Calculated properties

1. monoclinic TiNb₁₂Se₂₅ (Pm): r2SCAN+rVV10 (remark: the magnetic order is undecided) largest atomic moment 0.67 μB, magnetisation 0.08 T, size of the spin polarisation at Fermi level 13 %, lead of parallel spins over the best other order -1 meV per magnetic atom
2. orthorhombic BaRh₃O₆ (Cmcm): r2SCAN (remark: the magnetic order is undecided) largest atomic moment 0.18 μB, magnetisation 0.00 T, size of the spin polarisation at Fermi level 0.00 %, lead of parallel spins over the best other order 0.0 meV per magnetic atom